Computed values

Formula  Space group  Case  Method  Remark  Result
AlSc₂N₃  #164  Si atom occupying a N lattice site (next to 3 Al and 3 Sc), 8.33% Si  PBEsol  doubtful  net spin moment of the cell 0.383 μB; largest spin moment on one atom 0.065 μB
Pt₃Cu₂Ca  #65  -  MS2  doubtful: it includes the strain energy of another functional's geometry  formation energy -0.39 eV/atom
AgCu₃Br₄  #215  -  PBEsol  -  formation energy -0.32 eV/atom
CdI2-type TiTe₂  -  ultrathin sheet, 2 layers  LDA  -  density of states within about 0.2 eV of the Fermi level 0.445 states/eV per atom